homogeneous gas reaction in which Co(CH2CHCH2)(CO)2 oxidatively adds SiH4 to afford CoH(CH2CHCH2)(SiH3)(CO)2 by transition-state theory with Eckart tunneling on CCSD(T)//ωB97X-D3(BJ) (remark: the same calculation in ωB97M-V missed its lab check on rates; a large T1 diagnostic; part of the path wasn't followed, so the barrier may be higher; overstated, as the saddle lies below the reactants; may be far slower at low pressure; its basis overbinds saddles with such heavy atoms, so the barrier is probably too low) => log10 of the rate constant in cm³ molecule⁻¹ s⁻¹ (100 °C, high-pressure limit) -10.5, log10 of the rate constant in cm³ molecule⁻¹ s⁻¹ (200 °C, high-pressure limit) -11.2, log10 of the rate constant in cm³ molecule⁻¹ s⁻¹ (300 °C, high-pressure limit) -11.6, log10 of the rate constant in cm³ molecule⁻¹ s⁻¹ (400 °C, high-pressure limit) -11.8
In2O3 (space group Ia-3) with 4.17% of the O atoms replaced by F (1.9×10²¹ cm⁻³), regularly spaced neutral dopants, constrained to the pristine r2SCAN cell, no SO coupling by HSE06 on r2SCAN geometries (remark: this method missed its lab check) => rise of the absorption edge (undoped host with as many electrons in rigid bands) 1.735 eV, optical effective mass (undoped host with as many electrons in rigid bands) 0.440 m_e, unscreened plasma energy (undoped host with as many electrons in rigid bands) 2.45 eV
an adlayer of SiCl on Ni/Si-terminated NiSi(111), 1.16 nm² cell by optB88-vdW//rev-vdW-DF2 (remark: not checked against measurements; the surface itself rearranges; at best metastable in rev-vdW-DF2) => mean formation energy per adsorbate (11.2 per nm², against SiH4(g), HCl(g) and H2(g)) -0.69 eV
the gas-phase dissociative ionization e⁻ + RuI2(CO)2 → RuI(CO)2 + I⁺ + 2 e⁻ by PBE0-D3(BJ)//ωB97X-D3(BJ) (remark: not checked against measurements; includes a large, rough spin-orbit shift) => thermochemical threshold energy at 0 K 12.49 eV